DFT results

crystal	symmetry	system	functional	remark	¹⁴N isotropic hyperfine coupling constant [MHz]	¹⁴N anisotropic hyperfine constant b (A∥ = a + 2b) [MHz]	¹⁴N nuclear quadrupole coupling constant [MHz]	N↑ − N↓ in the atom's Voronoi cell [electrons]
wurtzite aluminum nitride	P63mc, no. 186	Ca–Mg complex (CaAl–MgAl), charge 0, spin 1, about Cs symmetry, nucleus: N with 3 Al at 1.92 to 1.94 Å and 1 Ca at 2.22 Å, with the most spin	DD-PBE0 on HSE06 geometries	the ground state is unsure	11.6	17.7	5.06	0.745